crystal  space group  case  method  result
RhAl  Pm-3m  interstitial P (P(i)) diffusion, at the highest saddle for diffusion in three dimensions, P next to 3 Al and 2 Rh, host Al displaced off the lattice sites  r²SCAN  d_min(P-Al) 2.08 angstrom; d_min(P-Rh) 2.12 angstrom; d(P–V_Al) with the vacancy at the nearest ideal Al site 1.37 angstrom; phosphorus hopping distance 1.38 angstrom
OsAl  Pm-3m  interstitial P, most stable site, P next to 2 Al and 4 Os  r²SCAN  d_min(P-Al) 2.14 angstrom; d_min(P-Os) 2.20 angstrom; P offset from the nearest ideal Al position 1.50 angstrom